DFT results

When a neutral sulfur-on-chromium antisite defect in Cr2AgS4 (I41/amd, #141) (28-atom host supercell) is calculated with HSE06, the total spin magnetic moment of the cell is 18.27 μB and the maximum spin magnetic moment on a single atom is 3.014 μB.

We ran SOGGA11 on gold incorporated on the nickel sublattice (site 2 of 3) in Ba6Ni5O15 (R32, #155) (site fraction 1/5) (remark: doubtful: it includes the strain energy of another functional's geometry) and found that its substitution energy E_sub is 2.7 eV.

We ran r2SCAN on Pd5Cu2Sb (Fmmm, #69) and found that its a is 9.237 Å, its b is 9.237 Å and its cell length c is 11.31 Å.

We ran PBEsol on the (110) surface of Cs2Pt2NiSe4 (Fmmm) (5.7 Å film) and found that its surface energy σ is 0.7 J m-2.

When lead incorporated on the sodium sublattice (site 1 of 2) in Na2LiIrCl6 (R3, #146) (site fraction 1/8) is calculated with HSE06, the computed largest gap near EF is 2.940 eV, the computed energy separation between the highest filled and lowest empty states is 0.000 eV, the total spin magnetic moment of the cell is 1 μB and the maximum spin magnetic moment on a single atom is 0.193 μB.

When a neutral oxygen monovacancy in CrOF3 (chromium oxytrifluoride) (P41, #76) (40-atom host supercell, chemical potentials taken from the elemental phases) is calculated with HSE06, the formation enthalpy is 0.0 eV.

We ran PBEsol on sulfur incorporated on the selenium sublattice (next to 3 Li, 2 Mn and 1 Sc) in Li2ScMnSe4 (P2/m, #10) (site fraction 1/16) and found that its a is 6.415 Å, its b is 3.733 Å, its cell length c is 6.617 Å, its average of the 6 shortest interatomic distances from the doping site is 2.559 Å and its volumetric strain based on volume per atom is -0.801 %.

When the (010) surface of La2NiRuO6 (P21/c) (11.3 Å film) is calculated with r2SCAN, the mean NN distance is 2.054 Å, the vertical distance between the film's topmost and bottommost nuclei is 10.44 Å and the minimum interatomic distance is 1.869 Å.